Calculated properties

| compound | space group | functional | result |
|---|---|---|---|
| tetragonal La2O2Sc4Sn3 | I4/mmm, no. 139 | r2SCAN meta-GGA | mean Bader basin volume (La) 25.4 Å³; mean Bader basin volume (Sc) 11.8 Å³; mean Bader basin volume (Sn) 40.1 Å³; mean Bader basin volume (O) 14.7 Å³ |
| CsGdW2O8 | P-3m1 | r2SCAN meta-GGA | mean Bader basin volume (Cs) 36.9 Å³; mean Bader basin volume (Gd) 15.0 Å³; mean Bader basin volume (W) 12.3 Å³; mean Bader basin volume (O) 20.2 Å³ |
| monoclinic Br16Ca5Sn3 | Cm, no. 8 | r2SCAN+rVV10 | mean Bader basin volume (Ca) 13.8 Å³; mean Bader basin volume (Sn) 23.4 Å³; mean Bader basin volume (Br) 41.2 Å³ |
| monoclinic Ba2Be2P4U | C2/m, no. 12 | r2SCAN meta-GGA | mean Bader basin volume (Ba) 27.1 Å³; mean Bader basin volume (U) 20.2 Å³; mean Bader basin volume (Be) 2.7 Å³; mean Bader basin volume (P) 31.1 Å³ |
| monoclinic LiSSbSe | Cc, no. 9 | r2SCAN meta-GGA | mean Bader basin volume (Li) 4.3 Å³; mean Bader basin volume (Sb) 22.5 Å³; mean Bader basin volume (Se) 31.7 Å³; mean Bader basin volume (S) 35.0 Å³ |
| tetragonal Ge2NiYZn | I-4m2, no. 119 | r2SCAN meta-GGA | mean Bader basin volume (Y) 15.7 Å³; mean Bader basin volume (Ni) 14.8 Å³; mean Bader basin volume (Zn) 13.5 Å³; mean Bader basin volume (Ge) 19.9 Å³ |
| Ca3Fe2Ge7 | Cmmm | r2SCAN meta-GGA | mean Bader basin volume (Ca) 13.5 Å³; mean Bader basin volume (Fe) 14.7 Å³; mean Bader basin volume (Ge) 23.2 Å³ |
| triclinic H2I7Mn2 | P1, no. 1 | r2SCAN+U+rVV10 | mean Bader basin volume (Mn) 13.3 Å³; mean Bader basin volume (H) 7.0 Å³; mean Bader basin volume (I) 44.9 Å³ |
| K3Ni2O4 | P21/m | r2SCAN+U | mean Bader basin volume (K) 19.6 Å³; mean Bader basin volume (Ni) 12.8 Å³; mean Bader basin volume (O) 14.8 Å³ |
| tetragonal Fe2MnNNi | P4/mmm, no. 123 | r2SCAN meta-GGA | mean Bader basin volume (Mn) 10.6 Å³; mean Bader basin volume (Fe) 10.9 Å³; mean Bader basin volume (Ni) 14.6 Å³; mean Bader basin volume (N) 8.6 Å³ |
| monoclinic Ca2F8Rh | C2/m, no. 12 | r2SCAN meta-GGA | mean Bader basin volume (Ca) 11.4 Å³; mean Bader basin volume (Rh) 10.4 Å³; mean Bader basin volume (F) 14.3 Å³ |
| tetragonal AcAu3Si | I4mm, no. 107 | r2SCAN meta-GGA | mean Bader basin volume (Ac) 24.1 Å³; mean Bader basin volume (Au) 24.0 Å³; mean Bader basin volume (Si) 13.5 Å³ |
| Cs2VF4 | I4/mmm | r2SCAN+U | mean Bader basin volume (Cs) 33.1 Å³; mean Bader basin volume (V) 10.3 Å³; mean Bader basin volume (F) 14.5 Å³ |
| triclinic C14H17N3O5 | P-1, no. 2 | r2SCAN+rVV10 | mean Bader basin volume (C) 8.8 Å³; mean Bader basin volume (H) 5.1 Å³; mean Bader basin volume (O) 16.8 Å³; mean Bader basin volume (N) 14.4 Å³ |
| monoclinic AlBi2Ti8 | C2/m, no. 12 | r2SCAN meta-GGA | mean Bader basin volume (Ti) 15.3 Å³; mean Bader basin volume (Al) 21.3 Å³; mean Bader basin volume (Bi) 31.0 Å³ |
| triclinic La2MgO12Ru3Sr2 | P1, no. 1 | r2SCAN meta-GGA | mean Bader basin volume (Sr) 15.2 Å³; mean Bader basin volume (La) 17.6 Å³; mean Bader basin volume (Mg) 4.4 Å³; mean Bader basin volume (Ru) 10.5 Å³; mean Bader basin volume (O) 12.0 Å³ |